Calculated properties

Calculations on substitutional S next to a Ni interstitial in c-Si (q = +2, point group C1) with HSE06 at r²SCAN's lattice yield a bond length S-Ni (at the defect, 64-site cell, one k-point) of 2.143 Å.